First-principles data

With r²SCAN shifted to the HSE06 gap, we obtain for SnNaF5 (C2/c, #15) a refractive index at long wavelengths of 1.38, an electronic permittivity of 1.89, a refractive index at 589 nm of 1.38, a birefringence at long wavelengths of 0.019, a birefringence at 589 nm of 0.020 and a Abbe number of 82.
Calculations on IrRh2Li3O6 (C2/m, #12) with r²SCAN shifted to the HSE06 gap yield a refractive index at 589 nm (perpendicular to the ab plane) of 2.27, a refractive index at 589 nm (along b) of 2.68 and a refractive index at 589 nm (along a) of 2.68.
Calculations on C7H8N2O3 (Pnma, #62) with r²SCAN+rVV10 yield an electron mass (along a) of 12 m_e, an electron mass (along c) of 14 m_e and an electron mass (along b) of 25 m_e.
With DFT (r2SCAN), we obtain for Pu3CeK4O12 (P-1, #2) an effective density of valence states at 300 K of 1.1e+20 per cm³, a distance to the next valence band of its spin of 0.15 eV and a distance to the valence top of the other spin of 0.20 eV.
With r²SCAN shifted to the HSE06 gap, we obtain for Be2RbPH2 (Cmcm, #63) an onset of direct absorption at 1 per μm of 4.07 eV, a calculated onset above band gap of 0.79 eV, an onset of direct absorption at 10 per μm of 4.59 eV, a direct absorption at 589 nm of 0.00 per μm and an efficiency of an ideal solar cell 0.5 μm thick by direct absorption of 0.1 %.
With DFT (r2SCAN), we obtain for Ca2Zn3Ga (Fmmm) a nearest neighbours (Zn–Ga) of 2.55 Å and a nearest neighbours (Ca–Zn) of 3.17 Å.
Calculations on Ru2HfY (P4/mmm, #123) with DFT (r2SCAN) yield a field gradient Vzz (Y) of -3.24 ×10²¹ V/m², a field gradient's asymmetry (Y) of 0.00, a field gradient Vzz (Hf) of 5.38 ×10²¹ V/m², a field gradient's asymmetry (Hf) of 0.00, a quadrupole coupling size (Hf) of 438 MHz and a highest NQR line (Hf) of 93.9 MHz.
Calculations on PdFeZr2Sb2 (I-42d, #122) with DFT (r2SCAN) yield a hole mass (in the ab plane) of 1.3 m_e and a hole mass (along c) of 9.2 m_e.
Calculations on Zn3Ru2Ca (P6/mmm, #191) with DFT (r2SCAN) yield a unscreened plasma energy of free electrons of 4.27 eV, a least unscreened plasma energy over polarisations of 2.56 eV, a lowest plasmon of 12.31 eV, a plasmonic quality −ε1/ε2 at 633 nm of 0.21, a sunlight absorbed by an opaque piece of 40 % and a daylight through a 10 nm film of 29 %.
With DFT (r2SCAN), we obtain for WNb2Zr (P4/mmm, #123) a colour CIELAB (L*) of 81, a colour CIELAB (a*) of 3, a colour CIELAB (b*) of 2 and a colour CIELAB (C*) of 3.
Calculations on Al7Rh4La3 (C2/m, #12) with DFT (r2SCAN) yield an absorption of a small sphere in water (400 to 700 nm) of 18 μm²/μm³ and an absorption of a small sphere in water (700 to 1350 nm) of 4.4 μm²/μm³.
With DFT (r2SCAN), we obtain for AlCrMo (I4mm, #107) (remark: metallic, and in good metals electrons carry most of the heat) a bulk over shear modulus of 1.48, a longitudinal sound speed of 6.67 km/s, a transverse sound speed of 3.97 km/s, a mean sound speed of 4.40 km/s, a Debye temperature of 540 K and a minimum lattice thermal conductivity of 1.4 W/(m K).
With r²SCAN shifted to the HSE06 gap, we obtain for Ca3Hf3WN8 (R-3m) a refractive index at 589 nm (across c) of 3.37 and a refractive index at 589 nm (along c) of 2.92.
With r²SCAN+rVV10, we obtain for LaAsSe (Pnma, #62) an absorption of a small sphere in water (400 to 700 nm) of 8.4 μm²/μm³ and an absorption of a small sphere in water (700 to 1350 nm) of 3.0 μm²/μm³.
Calculations on NaZn3H2As3O12 (C2/c, #15) with DFT (r2SCAN) yield a distance to the next valence band of 0.00 eV.
With DFT (r2SCAN), we obtain for CoSr2AsN (P4/mmm, #123) a volume of 21.3 Å³ per atom.